Computed values

- SiO2/Si(001), Si atom (bonded to 3 O at 1.60 to 1.62 Å and 1 Sb at 2.63 Å; bonded to the added Sb; 0.1 Å into the Si from the interface) at a Si dangling bond (backed by three Si, a model of the Pb1 centre) with Sb in place of the Si (charge 0; 0.3 Å into the Si from the interface) in a stack: r2SCAN ΔSCF on HSE06 geometries (remark: atoms' shifts narrowly missed their lab check; one small model of the interface; the frozen core made Si's shifts 12% too large in test molecules) Si 2p CLS vs. the average BE inside defect-free Si 2.36 eV